Calculated properties

1. tetragonal Ca5Mo4O16(AsO4) (No. 88): r²SCAN+U magnetic moment 0.03 μB per atom
2. tetragonal YAlAs2 (No. 122): HSE06+D3 calculated least direct gap 0.45 eV, calculated band gap with spin-orbit coupling 0.42 eV, density 4.94 g/cm³, energy above competing phases 321 meV/atom
3. Ti2GeN (P63/mmc): r2SCAN bulk modulus 180 GPa
4. Cd4ZnTe2Se3 (R3m), anion: Se: r2SCAN energy of hydrolysis to H2Se 0.46 eV per H₂O